DFT results

| Formula | Symmetry | System | Method | Result |
|---|---|---|---|---|
| ZrNbN2 | P-3m1 | - | optB86b-vdW | density of states within about 0.4 eV of the Fermi level 0.406 states/eV per atom |
| MnFe2Co4Ni5 | Pmmm | - | AM05 | density of states within about 0.4 eV of the Fermi level 1.064 states/eV per atom; spin polarisation near the Fermi level -20.13 %; largest spin moment on one atom 2.679 μB |
| HfTeSe | P-3m1, No. 164 | +2.25% shear strain between [1-100] and [11-20] | optB88-vdW | density of states within about 0.4 eV of the Fermi level 0.172 states/eV per atom; energy relative to the unstrained cell 1.715 meV/atom; shear stress 0.866 GPa |
| HfWTi2O8 | C222, No. 21 | +3% biaxial strain in the (001) plane | PBEsol | density of states within about 0.4 eV of the Fermi level 0.491 states/eV per atom; spin polarisation near the Fermi level 54.19 %; largest spin moment on one atom 0.553 μB; energy relative to the unstrained cell 10.35 meV/atom; mean in-plane stress, positive in tension 4.579 GPa |